Calculated properties

[PBEsol ΔSCF on r2SCAN+rVV10 geometries] α-cristobalite SiO2(101) with 4.9 single silanols per nm², C atom (in C7H9Ru; bonded to 3 C and Ru) of the adsorbed product of the step O-H* + Ru(EtCp)(dmpd) → O-Ru(EtCp)* + Hdmpd (dmpd = 2,4-dimethylpentadienyl), coverage 0.61 per nm² (remark: not checked against measurements; the product may have lower forms): core-level C 1s binding-energy shift (relative to C bonded to 3 C and Ru in gaseous Ru(EtCp)(dmpd), 1.42, 1.43, 1.50 and 2.23 Å from its heavy neighbours) = 0.44 eV
[HSE06 ΔSCF on r2SCAN+rVV10 geometries] hydrogen-passivated Si0.5Ge0.5(100)-2×1 surface (one H on each dimer atom), C atom (in C5H9O2; bonded to H, O and 2 C) of reacted acetylacetone (enol) (turned into C5H9O2 (with H from the slab, on Si)), coverage = 0.82/nm2 (remark: not checked against measurements; one random arrangement of the alloy; other products may be lower): C 1s CLS (ref. C in gas-phase acacH, bonded to O and 2 C, heavy-neighbour distances 1.31, 1.38 and 1.49 Å) = -2.00 eV
[HSE06 ΔSCF on r2SCAN+rVV10 geometries] hydroxylated α-Al2O3 (0001) facet with bridge-bonded OH at a surface concentration of 15.3/nm², C atom (in C2H5Al; bonded to 3 H and C) of the adsorbed product of the step O-H* + O-AlEt2* → (O)2AlEt* + C2H6 (earlier: AlEt3 monomer binds at O-H and loses Et as C2H6), coverage = 0.73/nm2 (remark: not checked against measurements; the product may have lower forms): C 1s CLS (zero at C attached to 3 H and C in gas-phase AlEt3) = -1.06 eV
[RPBE ΔSCF on r2SCAN+rVV10 geometries] Ru(0001)-(2×2) with 0.25 ML of O in hcp sites, C atom (bonded to 3 H and Si; C-Si 1.87 Å; one of 3 alike) of intact adsorbed SiMe4, coverage = 0.99/nm2 (remark: not checked against measurements; the hole is probably overscreened in this small cell): core-level C 1s binding-energy shift (relative to C bonded to 3 H and Si in gaseous SiMe4, after adding the adsorbate-free surface's work function) = -0.75 eV
[PBEsol ΔSCF on r2SCAN+rVV10 geometries] pristine (010) facet of Pnma NiSi (smallest lattice constant b), C atom (in CH3; bonded to 3 H, and to Si of the surface) of reacted Pt(MeCp)Me3 (split into C8H13Pt (on Si) and CH3 (on Si)), coverage = 0.89/nm2 (remark: not checked against measurements; the thin slab distorts; the surface is metastable, as it has a lower form; other products may be lower): ΔEB(C 1s) relative to C bound to 3 H and Pt in Pt(MeCp)Me3 vapor, vacuum-referenced by adding the adsorbate-free surface's work function = -0.95 eV
[PBEsol ΔSCF on r2SCAN+rVV10 geometries] clean (-111) face of ZrO2 in the monoclinic phase, C atom (bonded to 2 C and N) of intact adsorbed aniline, coverage = 0.75/nm2 (remark: not checked against measurements): C 1s binding energy shift vs. C bound to N and 2 C in gaseous aniline = -0.15 eV
[RPBE ΔSCF on r2SCAN+rVV10 geometries] Ir(111)-(2×2)-O (θ = 1/4, fcc sites), C atom (bonded to H, 2 C and Pt; one of 3 alike) of intact adsorbed Pt(MeCp)Me3, coverage = 0.98/nm2 (remark: not checked against measurements): core-level C 1s binding-energy shift (relative to C bonded to H, 2 C and Pt in gaseous Pt(MeCp)Me3, 1.42, 1.43 and 2.33 Å from its heavy neighbours, after adding the adsorbate-free surface's work function) = 0.01 eV
[r2SCAN ΔSCF on r2SCAN+rVV10 geometries] p(2×2) asymmetric-dimer reconstruction of clean Ge(100), C atom (bonded to 2 C and O) of intact adsorbed acetylacetone (enol), coverage = 0.78/nm2 (remark: not checked against measurements; less sure, as electrons probably drifted into a level that the hole pulls down): C 1s CLS (ref. C in gas-phase acacH, bonded to O and 2 C, heavy-neighbour distances 1.25, 1.43 and 1.50 Å) = -2.52 eV, final-state (screening) part of the C 1s shift (relative to C bonded to O and 2 C in gaseous Hacac, 1.25, 1.43 and 1.50 Å from its heavy neighbours) = -2.27 eV
[r2SCAN ΔSCF on r2SCAN+rVV10 geometries] hydroxylated m-HfO2(-111) slab with 2.3 singly coordinated and 2.3 bridge-bonded OH groups per nm² of surface, C atom (bonded to 3 H and C) of intact adsorbed EtI, coverage = 0.76/nm2 (remark: not checked against measurements): core-level C 1s binding-energy shift (relative to C bonded to 3 H and C in gaseous EtI) = -0.94 eV, initial-state part of the C 1s shift (relative to C bonded to 3 H and C in gaseous EtI) = 0.15 eV, final-state (screening) part of the C 1s shift (relative to C bonded to 3 H and C in gaseous EtI) = -1.09 eV
[RPBE ΔSCF on r2SCAN+rVV10 geometries] Mo(110), with half a layer of O in threefold hollows (2×1), C atom (in CH3; bonded to 3 H, and to 2 Mo of the surface) of reacted InMe3 (split into CH3In (on Mo) and 2 × CH3 (on Mo)), coverage 0.89 per nm² (remark: not checked against measurements; other products may be lower): ΔEB(C 1s) relative to gas-phase TMIn (C bound to 3 H and In), with Φ of the adsorbate-free surface added to the adsorbate's EB = -0.89 eV
[PBEsol ΔSCF on r2SCAN+rVV10 geometries] β-Si3N4(0001) slab terminated by 6.0 NH2 and 6.0 NH per square nanometer of surface, C atom (in C6H23HfN6Ti; bonded to 3 H and N; one of 6 alike) of the adsorbed product of the step Hf-N-H* + Ti(NMe2)4 → Hf-N-Ti(NMe2)3* + HNMe2 (earlier: HfCl4 binds at N-H and loses Cl as HCl, then NH3 replaces the grafted group's Cl with NH2, releasing HCl (three times)), coverage = 0.67/nm2 (remark: not checked against measurements; the product may have lower forms): C 1s core-level shift with respect to C bound to 3 H and N in gaseous Ti(NMe2)4 = -1.87 eV
[PBEsol ΔSCF on r2SCAN+rVV10 geometries] p(2×2) asymmetric-dimer reconstruction of clean Si(100), C atom (bonded to 3 H and N; one of 6 alike) of intact adsorbed ZrCp(NMe2)3, coverage = 0.85/nm2 (remark: not checked against measurements; partly dissociated, with a bond stretched by over 18%): ΔEB(C 1s) vs. gas-phase CpZr[N(CH3)2]3 (C bonded to 3 H and N) = 0.38 eV
[PBEsol ΔSCF on HSE06 geometries] SiO2 on the polar faces of 4H-SiC (model 2), C atom (bonded to 4 Si at 1.88 to 1.98 Å; 2.0 Å from the defect's centre; 1.3 Å into the 4H-SiC from the interface at the Si face (0001) of 4H-SiC) at a Si dangling bond (backed by three C) (charge -1; 0.5 Å into the 4H-SiC from the interface at the Si face (0001) of 4H-SiC) in a stack (remark: atoms' shifts narrowly missed their lab check; one small model of the interface): ΔBE(C 1s) vs. the interior average of defect-free 4H-SiC = -0.56 eV, C 1s binding energy shift due to initial-state effects, relative to the line averaged over the 4H-SiC interior before the defect is introduced = -0.54 eV, C 1s binding energy shift due to final-state effects, relative to the average inside the 4H-SiC with the defect absent = -0.02 eV
[RPBE ΔSCF on r2SCAN+rVV10 geometries] clean RuAl(110), C atom (in C2H5; bonded to 2 H and C, and to 2 Ru of the surface) of reacted ZnEt2 (split into C2H5Zn (on Ru) and C2H5 (on Ru)), coverage = 1.00/nm2 (remark: not checked against measurements; other products may be lower): core-level C 1s binding-energy shift (relative to C bonded to 2 H, C and Zn in gaseous ZnEt2, after adding the adsorbate-free surface's work function) = -0.15 eV
[PBEsol ΔSCF on r2SCAN geometries] 4H-carborundum [#186], native C interstitial adjacent to a native C interstitial, 4H polytype, charge 0, on the C site with 4 Si at 1.88 to 1.90 Å, atom: C with 2 C at 1.35 to 1.45 Å and 2 Si at 1.75 to 2.16 Å, part of the defect (remark: such values missed their lab check): ΔEB(C 1s) relative to the perfect-crystal C site average = 0.22 eV
[PBEsol ΔSCF on r2SCAN+rVV10 geometries] bare a-InGaZnO4, C atom (in C4H10Al; bonded to 2 H, C and Al; C-C 1.53 Å, C-Al 1.97 Å) of reacted AlEt3 (split into C4H10Al (on O) and C2H5 (on Ga)), coverage = 0.86/nm2 (remark: not checked against measurements; one small patch, and a learned potential made the glass; other products may be lower): C 1s CLS (ref. C bonded to 2 H, C and Al in AlEt3 gas) = -0.71 eV